Simulation summary

1. rhombohedral WB6O12 (space group R-3), compare: mixture: PBEsol GGA-PBEsol atomic volume 10.84 A^3/atom, formation energy calculated with the PBEsol functional -2.333 eV atom⁻¹
2. monoclinic CaTi2Ta4N10 (space group Cm), compare: mixture: PBEsol GGA-PBEsol atomic volume 11.92 A^3/atom, formation energy calculated with the PBEsol functional -1.298 eV atom⁻¹